Calculated properties

Task: estimate the LDA result for wurtzite AlN with Ca on 8.33% of the cation sites and Sn on 8.33% of the cation sites (stress-free, one quasi-random Al40Ca4Sn4N48 cell, single domain) (remark: not checked against measurements).
Answer: piezoelectric coefficient e33 1.64 C/m2, piezoelectric coefficient e31 -0.68 C/m2, piezoelectric coefficient e15 -0.43 C/m2 and e31,eff of a substrate-clamped thin film -1.29 C/m2

Q: What does HSE06 on r2SCAN geometries give for a Ga atom (bonded to 4 O; 3.05 Å from the defect) at an O vacancy (charge +2; the missing O was bonded to 2 Ga and 1 Zn; nearest metals Zn at 2.8 Å, Ga at 3.0 Å, Ga at 3.1 Å, Ga at 3.1 Å and Zn at 3.1 Å) in a-InGaZnO4 at a low density of 5.24 g/cm³ (remark: such values missed their lab check; a learned potential made the glass; includes a lasting rearrangement of the glass)?
A: The ⁷¹Ga quadrupolar coupling constant C_Q is -22.1 MHz.